Simulation summary

When rhombohedral KLaCs2I6 in R3 is calculated with r²SCANh, the computed band-gap energy is 4.72 eV.
When thortveitite-type Sc2Ge2O7 in C2/m is calculated with hybrid DFT (HSE06), the a is 6.559 Å, the b-axis lattice constant is 8.728 Å, the lattice parameter c is 4.923 Å, the crystal density is 4.195 g/cc, the mean distance to the closest neighbouring atom is 1.802 Å and the conventional unit-cell parameter β is 102.7 degrees.
When orthorhombic ordered Cd0.25Hg0.75S0.25Se0.25Te0.5 in Amm2 is calculated with Stillinger-Weber (force field), the bulk modulus is 48 GPa.
When monoclinic SnHg4Se2Te3 in Cm is calculated with DFT (r2SCAN), the formation energy is -0.17 eV per atom.
We ran DFT (PBEsol) on RbAcTe2 in P63/mmc (on the lattice of CsAcTe2) (remark: without LO-TO splitting) and found that its highest optical phonon frequency at Γ is 131 cm⁻¹.
When tetragonal ordered Mg0.25Cd0.5Zn0.25Te in P-42m is calculated with PET-OMAD-S (machine-learned potential), the formation energy is -0.49 eV per atom.
We ran PET-OMat-S (machine-learned potential) on tetragonal LaY2In3 in P4/mmm and found that its isotropic shear modulus μ (Hill approximation) is 17.48 GPa, its E_Hill is 47.36 GPa, its elastic constant C11 is 57.49 GPa, its elastic constant C12 is 52.92 GPa, its elastic constant C13 is 50.95 GPa and its elastic constant C33 is 64.52 GPa.
We ran r²SCAN+rVV10 on tetragonal Zr2AgAl in P4/mmm and found that its atomic volume is 19.2 Å³/atom.
When rhombohedral ordered LiCl0.5Br0.5 in R-3m is calculated with DFT (PBEsol) (remark: without LO-TO splitting), the highest optical phonon frequency at Γ is 382 cm⁻¹.
We ran DFT (r2SCAN) on monoclinic ordered CuAlSe1.5Te0.5 in C2 and found that its frequency of the lowest Γ-point optical mode (negative values denote imaginary frequencies) is 63.17 cm⁻¹, its mean high-frequency relative permittivity is 7.426 and its zero-frequency electronic refractive index (directional average) is 2.725.
When rhombohedral ordered SnGe1.5Si0.5N4 in R3m (-0.75% uniaxial strain along [0001]) is calculated with DFT (PBEsol), the atomic volume is 10.7 Å³/atom.
When orthorhombic Ni2PdS4 in Cmmm (at 3 GPa) is calculated with optB86b-vdW, the average DOS within approximately ±0.2 eV of the Fermi level is 0.547 states/eV per atom.
We ran PET-MAD-S 1.6 (machine-learned potential) on Ga3BP4 in Pmm2 and found that its formation energy is -0.39 eV per atom.
When tetragonal CaTiPt2Al in I-4m2 is calculated with DFT (PBEsol), the room-temperature resistivity is 56.8 μΩ-cm.
When Sc2AgZn in Cmcm is calculated with DFT (PBEsol) (remark: without LO-TO splitting), the highest optical phonon frequency at Γ is 226 cm⁻¹.
When rhombohedral SiP in R-3m is calculated with r²SCAN+D3(BJ), the a is 3.516 Å, the lattice parameter c is 22.62 Å, the crystal density is 2.430 g/cc and the mean distance to the closest neighbouring atom is 2.255 Å. Experimentally, SiP (Cmc21) has a density of 2.4 g/cm³ (powder).